According to r²SCAN+rVV10, F2 adsorbed on a free monolayer of WSe2 (coverage 0.66 per nm², reacted: split into 2 × F (on Se), 1 F-F bond opened) has a shortest bond length between an F atom of the adsorbate and an Se atom of the surface of 1.84 Å.